Simulation summary

When gaseous Mo(CO)5(SMe2)⁺ (doublet, cation of: pentacarbonyl(dimethyl sulfide)molybdenum) is calculated with ωB97X-D3(BJ), the zero-point energy is 3.248 eV.

We ran HISS + one-dimensional multiphonon theory with HSE06 coupling on the cadmium–vacancy complex (CdGa–VGa) in GaN (net spin moment: 2 μB for charge -2, 1 μB for charge -3) (remark: the pair isn't bound at some charges; from an extrapolated curve; other routes probably dominate; such values missed their lab check badly, and real capture can be far faster) and found that its direct multiphonon capture cross-section at 300 K (hole capture at charge -3) is 4.5e-24 cm².

When the reaction Ru(cymene)(chd)* → Ru(cyclo[C(CH(CH3)2)CHCHC(CH2)CHCH])(chd)* + H* on Ru(0001) precovered with 7.5 O per nm² (1.59 nm² cell, chd: 1,3-cyclohexadiene, cymene: p-cymene) is calculated with harmonic transition-state theory on optB88-vdW//rev-vdW-DF2 (remark: the same calculation in rev-vdW-DF2 missed its lab check on clean surfaces' barriers; includes a transfer of charge that depends on the cell, and is probably overstated; may be too fast, as any rise to the separated fragments isn't counted), the log10 of the forward rate constant in s⁻¹ (200 °C) is 5.6, the log10 of the forward rate constant in s⁻¹ (300 °C) is 6.8 and the log10 of the forward rate constant in s⁻¹ (400 °C) is 7.6.

We ran r2SCAN on an O atom (bonded to 1 Ga and 3 Zn; 2.87 Å from the defect) at interstitial H (charge -1; as H on metal; nearest metals Zn at 1.7 Å, Zn at 1.7 Å, Ga at 2.9 Å, Zn at 3.2 Å and Zn at 3.2 Å) in amorphous Ga-Zn oxide (Ga:Zn = 1:5) (remark: such values missed their lab check; a learned potential made the glass; usually not the lowest form at this charge) and found that its quadrupole coupling C_Q of ¹⁷O is 1.56 MHz and its field-gradient asymmetry η is 0.81.

When the aqueous cleavage of the Si-N bond of Si(OH)3-NH2 (a cluster model of silicon nitride) by HF2⁻ (no further explicit waters, etchant at 1 mol/L, associative path) is calculated with r²SCAN-D4/SMD//B3LYP-D4 (remark: this method missed its lab check; the change with temperature is unreliable; with so few waters the barrier may be far off; ωB97M-V's Si-N barriers are far below those from measured etch rates), the log10 of the Eyring rate per bond in s⁻¹ (80 °C, 1 mol/L of etchant) is 4.3.

We ran PBEsol on r²SCAN geometries on gold replacing iridium (AuIr) in IrAl (Pm-3m) (remark: not checked against measurements) and found that its solution energy (against bulk Au and bulk Ir) is 1.99 eV.

When a lone H atom on monolayer h-BN (free-standing) with an SW (5-7-7-5) defect (the relaxed defect's two sides differ, and one is called the upper, at its deepest site) is calculated with rev-vdW-DF2 on r²SCAN+rVV10 geometries (remark: bonds of the sheet break open; new bonds form within the sheet; the atom heals the defect), the net spin moment is 1 μB.

We ran PBEsol on r²SCAN geometries on amorphous W64B20N16 with one added La atom (relaxed from the largest voids, site-averaged) (remark: the same calculation in r2SCAN missed its lab check; a learned potential made the glass; some hops don't start from their lowest state; single hops understate the barrier to diffusion) and found that its barrier of the easiest single hop is 2.28 eV and its solution energy at the easiest hop's saddle (against bulk La) is 3.16 eV.